Within rev-vdW-DF2, the band of the twist of BH2 bonded to Ge and Si (mixed with the Ge-B stretch of BH2 bonded to Ge and Si; the lower in wavenumber of 2 such; one mode per cell) at the reacting site after the step BH3(g) + H* → BH2* + H2(g) (at a surface Ge atom next to Si) on H-terminated Si(001)-(2×1) (lateral cell size 2.4 nm²) (remark: the product may have lower forms) is found to have a harmonic vibrational wavenumber ν̃ of 568 1/cm.
The band of the bend of OH bonded to Si (mixed with the Si-O stretch of OH bonded to Si; motion of the slab's own bonds; the lower in wavenumber of 2 such; one mode per cell) at the reacting site before the step O-H* + SiHCl3 → O-SiHCl2* + HCl on a-SiO2 (4.1 OH/nm²) (lateral cell size 1.5 nm²) was studied in rev-vdW-DF2 (remark: such values missed their lab check in r2SCAN+rVV10; one small patch, and a learned potential made the glass; less sure, as it couples to atoms that were held), where its harmonic vibrational wavenumber ν̃ equals 817 1/cm.